[DFT-r2SCAN] D022 VPt3 [I4/mmm], spins alternating (001) planes: density of states within about 0.4 eV of the Fermi level = 0.865 states/eV per atom, largest spin moment on one atom = 1.273 μB; vs observed: VPt3 (phase not stated): ordered moment = 1 μB (for V, 1.7 K, atomically ordered)
[DFT-PBEsol] Sb1 Tl3 [Pm-3m]: density of states within about 0.4 eV of the Fermi level = 0.469 states/eV per atom, highest zone-centre vibration of the computed cell = 78.35 cm⁻¹
[DFT-r2SCAN] Au2 Hg2 Pb3 Sb4 [P-3m1], cell parameters taken from Ca3Au2Hg2Sb4 (remark: doubtful: the average over energy may be far from the value at the Fermi level itself, and can even change the other way): density of states within about 0.4 eV of the Fermi level = 0.298 states/eV per atom
[r2SCAN+SOC] LuPdAl [Pnma], -3% uniaxial strain along [001]: density of states within about 0.4 eV of the Fermi level = 0.430 states/eV per atom